First-principles data

Q: What does RPA@r2SCAN give for ZrNiAuSi2 (space group #119)?
A: The formation enthalpy is -0.46 eV per atom.